Computed values

[r2SCAN] Al1 Ge5 Ni3 Zn1 (Immm, No. 71): formation enthalpy = -0.10 eV atom⁻¹
[HSE06, on the structure from r2SCAN] Gd2AlSbO7 (Imma): optical permittivity ε_opt = 3.85
[r2SCAN] zircon-type YAsO4 (I41/amd), temperature: 300: κ_L along c at 300 K (r2SCAN-BTE) = 18.02 W/(m K)
[PBEsol] Ga1 O1 Sc3 (Pm3̄m, No. 221): compression modulus = 114 GPa
[r2SCAN+U] V2Mo2O11 (C2): calculated band gap = 1.92 eV
[r2SCAN] SnGe3O8 (Immm), (010) surface: surface energy per unit area = 1.11 J/m^2
[r2SCAN+rVV10] Cs1 S6 Sn4 Tl3(211̄) surface (P2₁, No. 4): surface energy per unit area = 0.33 J/m^2
[r2SCAN] Ga2 Mg2 N4 Sr1 (P4/m, No. 83): magnetic moment = 0.00 μ_B/atom